First-principles data

* Zn2STe in P3m1, -2.25% biaxial strain in the (11-20) plane, other dimensions held: PBEsol (remark: doubtful: the gap is so narrow that the bands may be inverted) hole eff. mass (directional harmonic avg.) 0.244 m0
* tantalum vanadium nitride (TaVN$_2$) in #187, P-6m2-ordered, unlike-pair fraction 100%: r2SCAN cell volume per atom 11 Å³ per atom
* NiRh$_4$Al$_5$ intermetallic in #83: PW91 average DOS within approximately ±0.2 eV of the Fermi level 0.405 states/eV per atom
* nickel cobalt boride (NiCoB$_2$) in #11: PBEsol enthalpy of formation -0.4 eV/atom
* ordered In$_{0.6}$Ga$_{0.4}$P$_{0.4}$As$_{0.6}$ in #160: PET-MAD-S 1.6 (machine-learned potential) cell volume per atom 25 Å³ per atom
* In3GaAl2Sb6 in P3m1, -1.5% biaxial strain in the (11-20) plane: PBEsol cell volume per atom 31 Å³ per atom
* ordered ZnGe$_{0.5}$Si$_{0.5}$N$_2$ in #4, +3% biaxial (001) strain at constant perpendicular cell length: PBEsol effective mass of electrons 0.23 m0
* indium gallium aluminum phosphide (InGaAlP$_3$) in #44: HSE06@PBE computed VBM–CBM gap 2.2 eV